{"formula": "SrLaPd6Au4", "sg": "No. 71", "xc": "HSE06", "calculated band gap Eg [eV]": 0.00}